Ta2NiIrPt2Zn2 (C222) / HSE06 hybrid DFT / lowest zone-center optical phonon frequency (negative if imaginary) 70.35 cm⁻¹
rhombohedral AsCd4P2Rb (R-3m), (0001) plane strained biaxially by +1.5% / BEEF-vdW / lowest zone-center optical phonon frequency (negative if imaginary) 34.32 cm⁻¹
trigonal CaS3Sn2 (P-3m1), with the lattice vectors of CaSn2Se3 / PET-MAD-S 1.6 (machine-learned potential) / lowest zone-center optical phonon frequency (negative if imaginary) -71.83 cm⁻¹
Co2Sn3 (P-3m1) / DFT (PBEsol) / lowest zone-center optical phonon frequency (negative if imaginary) 105.1 cm⁻¹
MoCd4 (Im-3m) / WC / lowest zone-center optical phonon frequency (negative if imaginary) -37.56 cm⁻¹
cubic AsCs2F6Rb (Fm-3m) / PET-MAD-S 1.6 (machine-learned potential) / lowest zone-center optical phonon frequency (negative if imaginary) -64.55 cm⁻¹
ZrNiCuAl (F-43m) / r2SCAN meta-GGA / lowest zone-center optical phonon frequency (negative if imaginary) 119.1 cm⁻¹
cubic AlCuPdRh (F-43m) / DFT (PBEsol) / lowest zone-center optical phonon frequency (negative if imaginary) 177.5 cm⁻¹
orthorhombic CuTi5 (Cmmm) / r2SCAN meta-GGA / lowest zone-center optical phonon frequency (negative if imaginary) 122.3 cm⁻¹
tetragonal InPtTi2 (P4/mmm) / DFT (PBEsol) / lowest zone-center optical phonon frequency (negative if imaginary) 67.59 cm⁻¹
cubic Si (Ia-3), [001] axis strained uniaxially by -1.5% / GFN1-xTB (tight binding) / lowest zone-center optical phonon frequency (negative if imaginary) 139.4 cm⁻¹
orthorhombic Al3As2Sb (Imm2), (010) plane strained biaxially by +3% / DFT (PBEsol) / lowest zone-center optical phonon frequency (negative if imaginary) 74.66 cm⁻¹ / average lattice thermal conductivity at room temperature 32.32 W m-1 K-1 / direction-averaged lattice contribution to the thermal conductivity at room temperature with every element isotopically pure 32.83 W m-1 K-1